DFT results

According to r2SCAN, a Ga atom (bonded to 4 O at 1.81 to 1.85 Å) in non-crystalline Ga-Zn oxide of metal composition Ga:Zn = 2:1 (defect-free, melt-quenched sample 5) (remark: such values missed their lab check; a learned potential made the glass) has a ⁷¹Ga C_Q of 6.1 MHz and an EFG asymmetry parameter η of 0.88.
According to r2SCAN, a Ga atom (bonded to 5 O at 1.88 to 1.95 Å) in non-crystalline In-Ga oxide of metal composition In:Ga = 1:5 (defect-free, melt-quenched sample 8) (remark: such values missed their lab check; a learned potential made the glass) has a ⁷¹Ga C_Q of 18.2 MHz and an EFG asymmetry parameter η of 0.13.
According to HSE06 on r2SCAN geometries, a Ga atom (bonded to 5 O at 1.90 to 2.00 Å) in amorphous indium gallium zinc oxide with an atomic ratio of In:Ga:Zn = 2:3:1 (defect-free, melt-quenched sample 4) (remark: such values missed their lab check; a learned potential made the glass) has a ⁷¹Ga C_Q of -16.2 MHz.
According to HSE06 on r2SCAN geometries, a Ga atom (bonded to 4 O; 3.03 Å from the defect) at an O vacancy (charge +2; the missing O was bonded to 2 Ga and 1 Zn; nearest metals Ga at 2.1 Å, Ga at 2.4 Å, Ga at 2.8 Å, Ga at 3.0 Å and Zn at 3.2 Å) in amorphous In-Ga-Zn oxide (In:Ga:Zn = 1:4:1) (remark: such values missed their lab check; a learned potential made the glass) has a ⁷¹Ga C_Q of -33.9 MHz.
According to HSE06 on r2SCAN geometries, a Ga atom (bonded to 4 O at 1.82 to 1.96 Å) in non-crystalline Ga-Zn oxide of metal composition Ga:Zn = 5:1 (defect-free, melt-quenched sample 6) (remark: such values missed their lab check; a learned potential made the glass) has a ⁷¹Ga C_Q of -34.2 MHz.
According to HSE06 on r2SCAN geometries, a Ga atom (bonded to 4 O at 1.81 to 1.92 Å) in amorphous indium gallium zinc oxide with an atomic ratio of In:Ga:Zn = 1:2:1 (defect-free, melt-quenched sample 7) (remark: such values missed their lab check; a learned potential made the glass; the sign means little, as η is near 1) has a ⁷¹Ga C_Q of -18.0 MHz.
According to r2SCAN, a Ga atom (bonded to 4 O and 1 H; to 5 O without the defect; 2.08 Å from the defect) at an O vacancy with one H 3.0 Å away (charge +1; as H on metal; the missing O was bonded to 2 In and 2 Ga; the metals nearest to the vacant site are In at 2.2 Å, Ga at 2.4 Å, Ga at 2.4 Å, In at 2.8 Å and Ga at 3.4 Å) in non-crystalline In-Ga oxide of metal composition In:Ga = 1:1 (remark: such values missed their lab check; a learned potential made the glass) has a ⁷¹Ga C_Q of 21.7 MHz and an EFG asymmetry parameter η of 0.69.
At the HSE06 on r2SCAN geometries level, a Ga atom (bonded to 5 O at 1.87 to 2.01 Å) in amorphous indium gallium zinc oxide with an atomic ratio of In:Ga:Zn = 3:2:1 (defect-free, melt-quenched sample 8) (remark: such values missed their lab check; a learned potential made the glass) shows a ⁷¹Ga C_Q of -7.9 MHz.
According to r2SCAN, a Ga atom (bonded to 4 O at 1.83 to 1.94 Å) in amorphous indium gallium zinc oxide with an atomic ratio of In:Ga:Zn = 1:3:2 (defect-free, melt-quenched sample 8) (remark: such values missed their lab check; a learned potential made the glass) has a ⁷¹Ga C_Q of -26.6 MHz and an EFG asymmetry parameter η of 0.86.
According to LAK on r2SCAN geometries, a Ga atom (bonded to 4 O; 2.74 Å from the defect) at an O vacancy with one H 3.4 Å away (charge -1; as H on metal; the missing O was bonded to 1 Ga and 2 Zn; the metals nearest to the vacant site are Zn at 1.6 Å, Zn at 1.7 Å, Zn at 2.1 Å, Zn at 2.2 Å and Zn at 3.3 Å) in amorphous In-Ga-Zn oxide (In:Ga:Zn = 1:1:4) (remark: such values missed their lab check; a learned potential made the glass; it may ionize in a larger cell; metals trap two of the electrons, and in HSE06 such forms are almost never as stable as charge +1; includes a lasting rearrangement of the glass) has a ⁷¹Ga C_Q of 8.9 MHz.
According to r2SCAN, a Ga atom (bonded to 6 O at 1.91 to 2.30 Å) in non-crystalline Ga2O3 (defect-free, melt-quenched sample 7) (remark: such values missed their lab check; a learned potential made the glass; the sign means little, as η is near 1) has a ⁷¹Ga C_Q of 11.5 MHz and an EFG asymmetry parameter η of 0.98.
At the HSE06 on r2SCAN geometries level, a Ga atom (bonded to 4 O at 1.82 to 1.89 Å) in non-crystalline In-Ga oxide of metal composition In:Ga = 1:2 (defect-free, melt-quenched sample 4) (remark: such values missed their lab check; a learned potential made the glass) shows a ⁷¹Ga C_Q of -13.7 MHz.
At the r2SCAN level, a Ga atom (neighbours O at 1.80, 1.82, 1.84 and 1.94 Å; nearest metal In at 3.01 Å; 2.23 Å from the defect) at an O vacancy (charge +2; the missing O was bonded to 3 In and 1 Ga; nearest metals Ga at 2.2 Å, In at 2.3 Å, In at 2.8 Å and Ga at 3.9 Å) in amorphous indium gallium zinc oxide with an atomic ratio of In:Ga:Zn = 10:1:1 (remark: such values missed their lab check; a learned potential made the glass; includes a lasting rearrangement of the glass) shows a ⁷¹Ga C_Q of 25.9 MHz and an EFG asymmetry parameter η of 0.54.
According to r2SCAN, a Ga atom (bonded to 4 O at 1.79 to 1.89 Å) in non-crystalline Ga-Zn oxide of metal composition Ga:Zn = 1:5 (defect-free, melt-quenched sample 4) (remark: such values missed their lab check; a learned potential made the glass) has a ⁷¹Ga C_Q of -17.1 MHz and an EFG asymmetry parameter η of 0.73.
According to r2SCAN, a Ga atom (bonded to 5 O at 1.85 to 1.99 Å) in non-crystalline Ga-Zn oxide of metal composition Ga:Zn = 1:1 (defect-free, melt-quenched sample 8) (remark: such values missed their lab check; a learned potential made the glass) has a ⁷¹Ga C_Q of 14.1 MHz and an EFG asymmetry parameter η of 0.82.
According to HSE06 on r2SCAN geometries, a Ga atom (bonded to 4 O at 1.81 to 1.86 Å) in amorphous indium gallium zinc oxide with an atomic ratio of In:Ga:Zn = 1:3:6 (defect-free, melt-quenched sample 8) (remark: such values missed their lab check; a learned potential made the glass) has a ⁷¹Ga C_Q of 18.2 MHz.